First-principles data

According to r2SCAN meta-GGA, the (111) surface of Cs₃Bi [Fm-3m, no. 225] has an ionisation energy of 1.65 eV. Measurements on Cs3Bi (phase not stated) find an ionisation energy of 2 eV (sum of gap and electron affinity).